[r²SCAN] Ni2AlCu3O6 [No. 12]: formation energy from the elements = -1.39 eV/atom
[GGA-PBEsol] AgNi2Cu3 [P6/mmm]: formation energy from the elements = 0.22 eV/atom
[PET-OMat-S (machine-learned potential)] IrCo3La4Ge4 [No. 121]: formation energy from the elements = -0.65 eV/atom
[GGA-PBEsol] La6AsP2Sb3 [No. 12]: formation energy from the elements = -1.38 eV/atom
[r2SCAN+SOC] NbTiSi2As2 [No. 99]: formation energy from the elements = -0.67 eV/atom
[HSE] Ta3P5 [Cmcm]: formation energy from the elements = -0.36 eV/atom
[HSE] Ge6STe5 [No. 12] (remark: doubtful: it includes the strain energy of another functional's geometry): formation energy from the elements = -0.02 eV/atom
[MACE-MPA-0 (machine-learned potential)] ZrZnSn [P63/mmc] (remark: doubtful: it relaxed to a cell whose proportions differ from the given one's by over 8%): formation energy from the elements = -0.27 eV/atom
[vdW-DF-cx] Ni2ZrHf [No. 38]: formation energy from the elements = -0.51 eV/atom
[r²SCAN] SrAs3 [C2/m]: formation energy from the elements = -0.71 eV/atom
[HSE] Sn2GaAg [No. 123]: formation energy from the elements = 0.11 eV/atom
[AM05] AuAgRbKCs2P2 [No. 1]: formation energy from the elements = -0.34 eV/atom